Within HSE06-D3(BJ)//r²SCAN+rVV10 with a ωB97M-V cluster correction, the etch step (*Ge)3GeBr + HCl(g) → (*Ge)2GeBrCl + *GeH (HCl breaking the Ge-Ge back bond) on Ge(111) with one H on each top Ge atom (1.25 nm² surface cell) (remark: r2SCAN+rVV10 missed its lab check on barriers) is found to have an activation energy from the adsorbed state of 2.31 eV, a transition-state energy vs. reactants at infinite separation of 2.09 eV and a reverse reaction barrier of 1.51 eV.
Within RPBE//r²SCAN+rVV10, the etch step (*O)3SiF + CF2(g) → (*O)2SiF-CF2-*O (CF2 inserting into the Si-O back bond) on amorphous SiO2 with 4.1 F per nm² (at a site with one Si that starts bonded to F at 1.56, O at 1.61, O at 1.62 and O at 1.64 Å, whose 1.62 Å bond breaks, 1.45 nm² cell) (remark: r2SCAN+rVV10 missed its lab check on barriers; one patch of a glass that a learned potential made; one site of one small amorphous model; the surface is metastable, as it has a lower form) is found to have an activation energy from the adsorbed state of 0.44 eV, a relative TS energy (separated reactants = 0) of 0.72 eV, an Ea,rev of 1.67 eV and an overall barrier height (largest energy of any state relative to any preceding state) of 0.72 eV.
The etch step (*N)2(*NH)SiCl + HF(g) + NH3(g) → (*N)2SiClF + *NH2 + NH3(g) (HF breaking the Si-N back bond (to *NH), with NH3 as the proton's relay) on β-Si3N4(0001) slab covered with 6.0 Cl/nm² and 6.0 NH/nm² (1.50 nm² surface cell) was studied in r²SCAN+rVV10 (remark: this method missed its lab check on barriers; other bonds change too; the path runs on past a lower adduct; the saddle may be that of another motion), where its activation energy, Ea, relative to an intermediate equals 2.73 eV, its relative TS energy (separated reactants = 0) equals 1.08 eV, its reverse activation barrier measured from an intermediate state equals 1.56 eV and its max(E_later − E_earlier) over all pairs of states on the reaction pathway, desorption included equals 2.95 eV.
Within r²SCAN+rVV10, the etch step (*Si)SiI3 + HF(g) → *SiH + SiI3F(g) (HF breaking the last Si-Si back bond) on H-terminated Si(111) (one H per surface Si atom) (1.15 nm² surface cell) (remark: this method missed its lab check on barriers; a lower path may exist) is found to have an activation energy from the adsorbed state of 1.96 eV, a relative TS energy (separated reactants = 0) of 1.71 eV and an activation energy of the reverse reaction starting from the adsorbed products of 2.97 eV.